Computed values

We ran r2SCAN+U+rVV10 on VHfCl$_6$ in P$\bar{3}$1c and found that its formation energy relative to the convex hull is 0.0 meV per atom, its ρ is 3.75 g/cm^3 and its ΔH$_f$ (incl. SOC) is -1.925 eV per atom. When Co1 O6 W1 Zn2 in R3, #146 is calculated with r2SCAN+U, the stiffness matrix element C$_{11}$ is 280 GPa, the stiffness matrix element C$_{12}$ is 140 GPa, the stiffness matrix element C$_{13}$ is 103 GPa, the stiffness matrix element C$_{33}$ is 239 GPa, the stiffness matrix element C$_{44}$ is 58.3 GPa and the stiffness matrix element C$_{14}$ is 8.6 GPa.